Task: estimate the r²SCAN result for a Zn atom (bonded to 5 O; to 4 O without the defect; 2.69 Å from the defect) at interstitial H (charge -1; as a hydroxyl; nearest metals Zn at 2.5 Å, In at 2.7 Å, Zn at 2.7 Å, Ga at 3.0 Å and Zn at 3.2 Å) in a-InGaZnO4 (low density, 5.24 g/cc) (remark: such values missed their lab check; a learned potential made the glass; metals trap two of the electrons, and in HSE06 such forms are almost never as stable as charge +1; includes a lasting rearrangement of the glass).
Answer: quadrupole coupling C_Q of ⁶⁷Zn -20.1 MHz and field-gradient asymmetry η 0.47